DFT results

At the r2SCAN+rVV10 level, the (0001) facet of tsumoite (BiTe) shows a work function φ of 4.7 eV.
According to r²SCAN, GdPt₂Zn₃ (202̄1) (space group P6/mmm) has a work function φ of 3.9 eV.
According to r2SCAN+rVV10, HgMoN₂ (101̄2) (space group P6₃/mmc) has a work function φ of 4.6 eV.
At the r²SCAN level, CaCoAsH (101) (space group P4/nmm) shows a work function φ of 4.1 eV.
At the r²SCAN level, the (101) surface of TmPt3Si2 (space group Imma) shows a work function φ of 4.5 eV.
At the r²SCAN level, LaMg₆Ge₂ (011̄3) (space group P3̄m1) shows a work function φ of 3.7 eV.
According to r²SCAN, B2 YIn (321) has a work function φ of 3.4 eV.
At the r²SCAN level, La₃AgN (011) (space group Cmcm) shows a work function φ of 2.7 eV.